HISS run on FeRhCu₄ [Amm2, #38] finished: density of states within about 0.2 eV of the Fermi level = 0.304 states/eV per atom, spin polarisation near the Fermi level = -8.80 %, largest spin moment on one atom = 3.514 μB
r2SCAN meta-GGA run on Rb₃TaSeTe₃ [R3m, #160], in the K₃TaSeTe₃ lattice finished: static dielectric constant = 7
PBE0 run on Sr₄ZnCdBi₄ [Cm, #8], (001)-plane biaxial strain: +1.2% finished: theoretical smallest direct gap = 0.910 eV, energy relative to the unstrained cell = 1.868 meV/atom, mean in-plane stress, positive in tension = 0.712 GPa
r2SCAN meta-GGA run on wurtzite magnesium telluride, sheared by +1.5% between the [11-20] and [1-100] axes finished: mean distance to the nearest neighbour = 2.796 Å, shortest distance from Te to its first shell of neighbours = 2.796 Å, longest distance from Te to its first shell of neighbours = 2.805 Å